Simulation summary

According to DFT-PBEsol, Co-doped monoclinic HfO2 (P21/c) with Co on 9.38% of cation sites and charge-compensating vacancies on 4.69% of O sites (stress-free, Hf29Co3O61 SQS supercell, one configuration) (remark: not checked against measurements) has an average ion-clamped dielectric constant ε∞ of 5.02.

According to r2SCAN+rVV10//rev-vdW-DF2, the reaction AlH2(acac)* → AlH(acac)* + H* on Al/Ir-terminated IrAl(110) (acac: acetylacetonate) (remark: this method puts whole depositions too far uphill; a bond is so stretched that an adsorbate may be little more than its pieces) has a ΔE_rxn (species adsorbed separately) of -0.13 eV.

At the RPBE//rev-vdW-DF2 level, the reaction Mo(N(CH3)2)4* → Mo(CH3NCH2)(N(CH3)2)3* + H* on Mo(110) precovered with 3.4 C2H5 per nm² (surface cell area 1.75 nm²) (remark: the reactant is unbound in this method, so this means little) shows an ETS − EIS, with the adsorbed reactant as initial state of 0.51 eV.

According to r2SCAN on HSE06 geometries, the Y interstitial in Si-I (charge +2, spin 1/2, about C3v symmetry, nucleus: Si with 4 Si at 2.34 to 2.36 Å, 4.58 Å from the atom with the most spin, mean of 3 alike) (remark: rough, as it's sensitive to the k-mesh; the isotropic part lacks core polarization) has an isotropic hyperfine interaction with the ²⁹Si nucleus of -11.2 MHz and a ²⁹Si dipolar hyperfine coupling T (A∥ = a_iso + 2T) of -0.31 MHz.

According to HISS, oxygen interstitial defect in a-In-Ga-O, In/Ga = 1/1 (site hosting a peroxide anion at net defect charge 0, cation–O distances 1.90 Å (Ga) and 2.43 Å (In) for one atom, 2.12 and 2.14 Å (both In) for the other) (remark: a learned potential made the glass; not checked against measurements, and a related check on crystals missed; a single hole may be bound too weakly; one site in one model) has an effective U of the defect of -1.19 eV.

According to CCSD(T)//ωB97X-D3(BJ), the gas-phase EI fragmentation pathway SiH2F + e⁻ → SiH2 + F⁺ + 2e⁻ (remark: not checked against measurements) has a thermodynamic threshold energy at 0 K of 22.69 eV.

At the DFT (r2SCAN) level, a Ga atom (bonded to 4 O; 3.87 Å from the defect) at interstitial H (charge -1; as H on metal; nearest metals Ga at 1.6 Å, Zn at 2.4 Å, Ga at 3.3 Å, Zn at 3.4 Å and Zn at 3.5 Å) in reduced-density amorphous InGaZnO4 (ρ = 4.75 g cm⁻³) (remark: not checked against measurements; a learned potential made the glass; usually not the lowest form at this charge; without the cell's charged background, about 0.2 eV higher per unit of positive charge; with the core hole its sign may differ) shows a Ga 1s binding energy shift in the initial-state approximation, relative to the Ga mean in the pristine film of 0.01 eV and a Ga 1s BE shift (initial state only, same atom, defective minus pristine) of -0.03 eV.

At the RPBE//r2SCAN+rVV10 level, the reaction Si (second layer) + Ge (top layer) → Si (top layer) + Ge (second layer) (direct exchange between the top two layers; the two bonded atoms swap places directly, with no adatom or vacancy to help) on unpassivated, adsorbate-free Ge(001) surface, 2×1 (2.56 nm² surface cell) (remark: not checked against measurements) shows an activation energy of 1.42 eV and a reverse reaction barrier of 1.07 eV.

According to transition-state theory on HSE06-D3(BJ)//r2SCAN+rVV10, WF6 adsorbed on Cu native-oxide surrogate, Cu2O(100) with 5.6 bridging OH per square nanometer (cell footprint 1.43 nm², gas pressure set to 10 Pa) (remark: not checked against measurements) has a log10(equilibrium coverage) of the molecularly adsorbed species at 250 °C, as a fraction of sites and with reactions neglected of -7.3.

At the DFT-PBEsol level, Mo_6 on single-layer WSe2 (prior to any reaction with the substrate) (remark: the same calculation in r2SCAN+rVV10 missed its lab check) shows an energy of the heaped or upright form less the flat-lying form of -2.49 eV.

According to transition-state theory on optB88-vdW//r2SCAN+rVV10, tetrakis(dimethylamido)molybdenum adsorbed on pristine Ru(0001) (1.01 nm² supercell) (remark: not checked against measurements; crowded by its periodic images) has an Arrhenius activation energy for molecular desorption (250 °C) of 3.62 eV, a log10 k_des (k_des in s⁻¹) for desorption of the intact molecule at 150 °C of -20.2, a log10 k_des (k_des in s⁻¹) for desorption of the intact molecule at 250 °C of -12.0, a log10 k_des (k_des in s⁻¹) for desorption of the intact molecule at 350 °C of -6.4 and a log10 k_des (k_des in s⁻¹) for desorption of the intact molecule at 450 °C of -2.4.

According to r2SCAN+rVV10, ZrO2 (polar orthorhombic Pca2₁) doped with Sr on 9.38% of the cation sublattice and charge-balanced by vacancies on 4.69% of O sites (stress-free, Zr29Sr3O61 SQS supercell, one configuration) (remark: not checked against measurements) has an average ion-clamped dielectric constant ε∞ of 4.82.